Computed values

| Compound | Symmetry | Case | Functional | Remark | Result | lab value |
|---|---|---|---|---|---|---|
| Mn2CoNi3Au2N | Fmm2 | - | OFR2 | - | net magnetization 1.0 Bohr magnetons per atom | - |
| GeBi$_4$Te$_7$ | P-3m1 | bromine on the tellurium site (site 3 of 4), substituted fraction x = 1/21 | r2SCAN+rVV10 | - | lattice parameter along the a axis 4.387 angstrom; length of lattice vector c 24.09 angstrom; ⟨d$_{NN}$⟩ (dopant site, 3-fold coordination) 3.109 angstrom; relative change in volume per atom 0.480 % | - |
| Rb2PbTe2 | Ibam | neutral Te vacancy, 30-atom cell | DD-PBE0 | - | theoretical maximum gap around the Fermi energy 1.598 eV; theoretical E$_{gap}$ (HOMO-LUMO) 1.598 eV | - |
| Al$_2$AuZr | P4/mmm | - | r2SCAN+SOC | - | DOS near E$_F$ (about ±0.4 eV) 0.377 states/eV per atom | - |
| Mo$_5$Nb$_2$Ta | Fmmm | - | r2SCAN+SOC | - | DOS near E$_F$ (about ±0.4 eV) 0.565 states/eV per atom | - |
| Nb6AlSi2C3 | Cmcm | - | MS0 | - | theoretical energy gap 0.0 eV | - |
| CoY$_2$S$_2$Te$_2$O$_{14}$ | P-1 | - | r2SCAN+rVV10 | - | maximum local spin moment 2.640 Bohr magnetons | - |
| AsP | R-3m | - | optB88-vdW | - | DOS near E$_F$ (about ±0.4 eV) 0.160 states/eV per atom | - |
| Ca$_2$GeS$_4$ (001) | Fddd | film thickness 7.5 Å | r2SCAN+D3(BJ) | - | IP 6.5 eV | - |
| Mg4Zn3O7 | I4/mmm | - | r²SCAN | - | lattice parameter along the a axis 2.992 angstrom; length of lattice vector c 29.67 angstrom | - |
| LaYInGa | F-43m | - | MACE-MPA-0 (machine-learned potential) | - | volume per atom 27 Å3/atom | - |
| SnAlBaH (11-20) | P3m1 | film thickness 4.6 Å | HSE | - | surface formation energy 0.7 J m-2 | - |
| CaVGe3 | P63/mmc | (10-10) surface, 10.6 Å film | HISS | - | theoretical energy gap 0.0 eV | - |
| pyrite-type platinum dinitride | - | tin on the platinum site, substituted fraction x = 1/8 | r²SCAN | - | lattice parameter along the a axis 4.856 angstrom; ⟨d$_{NN}$⟩ (dopant site, 6-fold coordination) 2.157 angstrom; relative change in volume per atom 2.258 % | - |
| Al2PAs | P-6m2 | S substituting for As, 1 in 9 | r²SCAN | - | substitution energy -1.5 eV | - |
| MnAuCs$_2$Br$_6$ (100) | I4/mmm | film thickness 3.9 Å | HSE | - | surface formation energy 0.1 J m-2 | - |
| zinc monoselenide (010) | Pmmn | film thickness 18.4 Å | r²SCAN | - | EA 3.8 eV | ZnSe (cubic, F-43m): electron affinity = 4.09 eV |
| Zn$_2$Ca$_2$As$_3$ | P-1 | neutral calcium vacancy (10-fold site), 28-atom supercell, elemental reference states | PBEsol+D3 | doubtful: it includes the strain energy of another functional's geometry | formation enthalpy 4.5 eV | - |
| AlY$_3$ (111) | Pm-3m | film thickness 8.2 Å | r²SCAN | - | electron work function 3.5 eV | - |
| Ag2AlGaS4 | C2 | - | sX-LDA | doubtful: it includes the strain energy of another functional's geometry | alloy formation enthalpy from the I-42d parent compounds AgGaS$_2$ and AgAlS$_2$ 0.589 meV per atom | - |
| AlNiHf | P-62m | - | r²SCAN | - | DOS near E$_F$ (about ±0.4 eV) 0.420 states/eV per atom | - |
| SnGaAg$_4$ | C2/m | neutral gallium vacancy, 24-atom simulation cell | HSE | - | DOS near E$_F$ (about ±0.4 eV) 0.264 states/eV per atom | - |
| HfTaS3Se | Pm, monoclinic | - | r2SCAN+D3(BJ) | - | lattice parameter along the a axis 6.002 angstrom; b-axis lattice constant 3.508 angstrom; length of lattice vector c 6.103 angstrom; density 6.909 g cm⁻³; mean nearest-neighbour distance 2.501 angstrom; conventional-cell β 90.07 degrees | - |
| TaSn2S2Se4 | P3m1 | Cl substituting for S (next to 3 Ta), 1 in 8 | optB88-vdW | doubtful: the average over energy may be far from the value at the Fermi level itself, and can even change the other way | DOS near E$_F$ (about ±0.4 eV) 0.241 states/eV per atom | - |
| BeBaPH | P3m1 | - | r²SCAN | - | volume per atom 17 Å3/atom | - |
| Ni$_6$RhFe | P4/mmm | ruthenium on the iron site, substituted fraction x = 1/4 | DFT-LDA | - | DOS near E$_F$ (about ±0.4 eV) 1.571 states/eV per atom; spin polarization around the Fermi energy -26.19 %; total magnetization of the cell 22.48 Bohr magnetons; maximum local spin moment 2.736 Bohr magnetons | - |
| NiRb$_2$As$_2$ | Cmcm | neutral nickel on the arsenic site, 30-atom simulation cell | r²SCAN | - | avg. 1NN radial relaxation around the defect (+ outward, − inward) 0.014 angstrom; maximum host-atom displacement 0.106 angstrom | - |
| NbZrTe$_4$ | P-3m1 | neutral hydrogen interstitial, 24-atom supercell, elemental reference states | rVV10 | - | formation enthalpy 0.1 eV | - |
| Zr5AlSn3 | P63/mcm | Si substituting for Al, 1 in 4 | AM05 | doubtful: it includes the strain energy of another functional's geometry | substitution energy -1.3 eV | - |
| Zr$_2$Y$_3$N$_4$ | P-3m1 | neutral zirconium on the yttrium site (6-fold site), 36-atom simulation cell | GGA-PBEsol | - | DOS near E$_F$ (about ±0.4 eV) 0.387 states/eV per atom | - |
| Mg2Sc3Ni3 | P63/mcm | - | HSE | - | DOS near E$_F$ (about ±0.4 eV) 0.614 states/eV per atom | - |
| ZnCo$_2$Sc$_2$ (100) | Immm | film thickness 7.9 Å | vdW-DF2 | - | DOS near E$_F$ (about ±0.2 eV) 0.821 states/eV per atom | - |